HSE predicts that tetragonal Sc₂NiGa [P4/mmm, no. 123] has a mean atomic volume of 17.3 Å³/atom.
r²SCAN predicts that cubic CaMg₃Te₄ [Pm-3m, no. 221] has a theoretical density of 4.612 g cm⁻³, an average nearest-neighbor distance ⟨dNN⟩ of 3.039 Å, an a-axis length of 6.077 Å, an average distance between Ca and its 6 nearest neighbours of 3.039 Å and an average distance between Mg and its 6 nearest neighbours of 3.039 Å.
MACE-MPA-0 (machine-learned potential) predicts that rhombohedral Cd₃Zn₂S₄Se [R3m, no. 160] (-1% axial strain in the [11-20] direction) has a mean atomic volume of 24.4 Å³/atom.
HSE predicts that tetragonal Cu₂AuIn [P4/mmm, no. 123] has an electronic density of states near the Fermi level (within about 0.2 eV) of 0.218 states/eV per atom, a Fermi-surface average of vF of 13.18 10⁵ m/s, an isotropic shear modulus μ (Hill approximation) of 38.26 GPa, a polycrystalline Young's modulus (Hill) of 103.3 GPa, a c11 of 166.7 GPa and a c12 of 77.94 GPa.
GGA-PBEsol gives monoclinic Rb₂YScSe₂S₂ [P2/m, no. 10] (remark: doubtful) an effective mass of electrons of 0.58 m_0.
r²SCAN gives Cs2AuAlH6 [Cm] a polycrystalline shear wave velocity of 1.045 km s⁻¹ and an elastic Debye temperature θD of 126.2 K.
GGA-PBEsol predicts that rhombohedral Pb₃MgS₂Se₂ [R3m, no. 160] (remark: without LO-TO splitting) has a highest Γ-point phonon frequency of 259 cm⁻¹.
GGA-PBEsol gives rhombohedral Ru₂CoCu [R-3m, no. 166] a c12 of 190.2 GPa, a c13 of 132.7 GPa, a c33 of 472.4 GPa, a c44 of 109.8 GPa, a max. atomic spin moment ms of 0.753 Bohr magnetons and a ν (Hill average) of 0.283.
r²SCAN gives Sr3CaRuN4 [P1] a formation energy per atom of -0.62 eV/atom.
r²SCAN predicts that Sr5SSe4 [I4/mmm] (remark: without LO-TO splitting) has a highest Γ-point phonon frequency of 234 cm⁻¹.
optB86b-vdW predicts that cubic Pt₇Al [Fm-3m, no. 225] has a mean atomic volume of 15.2 Å³/atom.
r²SCAN predicts that orthorhombic magnesium orthogermanate [Imma, no. 74] has an a-axis length of 5.818 Å, a unit cell dimension b of 11.76 Å, a unit-cell parameter c of 8.383 Å, a theoretical density of 4.289 g cm⁻³, an average nearest-neighbor distance ⟨dNN⟩ of 1.863 Å and a minimum distance from O to its nearest neighbors of 1.755 Å. In the lab, Mg2GeO4 (olivine, Pnma) shows a density of 4.029 g/cm³ (single crystal, 298 K).
r²SCAN predicts that monoclinic TiNb₃S₈ [C2/m, no. 12] has an electronic density of states near the Fermi level (within about 0.4 eV) of 0.500 states/eV per atom.
HSE predicts that trigonal Ti₃HfAl₈ [P3m1, no. 156] has a theoretical electronic band gap of 0.00 eV.
GGA-PBEsol predicts that monoclinic Al₂B₂AsBi₃ [C2, no. 5] has a mean atomic volume of 23.4 Å³/atom.
r²SCAN predicts that tetragonal Na₂SrSbH [P4/mmm, no. 123] has a formation energy per atom of -0.71 eV/atom.
HSE predicts that tetragonal TaW₂Ga [P4/mmm, no. 123] (remark: without LO-TO splitting) has a highest Γ-point phonon frequency of 237 cm⁻¹.
GGA-PBEsol predicts that ZrNb2CN2 [I4/mmm] has a c33 of 684.0 GPa, a c44 of 116.5 GPa, a direction-averaged ωp of 7.368 eV, a bare in-plane plasma frequency ωp,ab of 8.360 eV, a c-axis Drude plasma frequency of 4.805 eV and a direction-averaged ρλ of 7.320 10⁻¹⁶ Ω m².
r²SCAN predicts that triclinic Li₂HgCl₃I [P1, no. 1] has a mean atomic volume of 28.1 Å³/atom.
HSE gives tetragonal LaAuGa₆ [P4/mmm, no. 123] (P = 20 GPa) (remark: without LO-TO splitting) a highest Γ-point phonon frequency of 325 cm⁻¹.
GGA-PBEsol gives rhombohedral RaSrBiAsO₆ [R3, no. 146] a mean atomic volume of 14.3 Å³/atom.
PET-OMAD-S (machine-learned potential) predicts that orthorhombic SrCaMgAsBi [Cmc2₁, no. 36] has an isotropic shear modulus μ (Hill approximation) of 22.22 GPa, a polycrystalline Young's modulus (Hill) of 55.15 GPa, a ν (Hill average) of 0.241, a vL (polycrystal) of 3.647 km s⁻¹, a polycrystalline shear wave velocity of 2.131 km s⁻¹ and an elastic Debye temperature θD of 227.5 K.
WC predicts that cubic Ni₃In [Pm-3m, no. 221] has a net spin moment of 0.16 Bohr magnetons per atom.
PET-OMAD-S (machine-learned potential) gives V8Pd [I4/mmm] (at 4.5 GPa) (remark: without LO-TO splitting) a highest Γ-point phonon frequency of 310 cm⁻¹.